Ca7NbSi2N9 [P21/m] | r2SCAN | E_f: -1.40 eV/atom
Be₂SiO₄ [#82] | r2SCAN | shear modulus: 106 GPa | modulus of elasticity in tension: 260 GPa [experiment: Be2SiO4 (phenacite, R-3): shear modulus 98.9 GPa (single crystal, 298 K, isotropic average)]
Rb₂CoTe₂ [#72] | r2SCAN+rVV10 | volume per atom: 37.2 Å³ per atom
Rb(HF)F·H2O [Pc] | r2SCAN | net magnetic moment μ: 0.00 Bohr magnetons per atom
NaOH·H₂O [#4] | HSE06+D3 | calculated min. direct gap: 6.23 eV | mass density: 1.94 g/cc | ΔE vs. competing phases: 19 meV atom⁻¹ [experiment: NaOH(H2O)1 (orthorhombic, Pbca): density 1.72 g/cm³]
Sc₃Ir₉B₄ [#166] | PBE | net magnetic moment μ: 0.05 Bohr magnetons per atom
Fe₃TiO₆ [#1] | r2SCAN+U | mass density: 5.00 g/cc
antifluorite K₂S | r2SCAN+rVV10 | mass density: 1.84 g/cc | ΔE vs. competing phases: -173 meV atom⁻¹ | cohesive energy Ec: 2.91 eV/atom [experiment: density 1.81 g/cm³ (fluorite, pycnometric), cohesive energy 199.9 kcal/mol (experimental atomization energy per formula unit)]
Zn₂InGaO₅ [#194] | r2SCAN | E_f: -1.82 eV/atom
Mo₃Re₂B₄C₃ [#187] | r2SCAN | volume per atom: 9.7 Å³ per atom
Rb₂PtO₂ [#71], spin polarisation off | r2SCAN | bulk modulus K: 60 GPa
CsPO₃ [#19] | r2SCAN | electronic contribution to the dielectric constant from r2SCAN: 2.47